Formula & Case & Functional & Remark & Most stable defect charge state with the Fermi energy at the amorphous Si$_3$N$_4$ valence-band edge [e] & Equilibrium charge state at E$_F$ = E$_C$ in a-Si$_3$N$_4$ [e] \\
\hline
P_Si near the SiO$_2$/Si$_3$N$_4$ interface & 0.9 Å from interface 2 in a-SiO$_2$, coordinated by 1 N and 3 O & DFT-r2SCAN & one site in one model; shallow levels aren't counted & 1 & -1 \\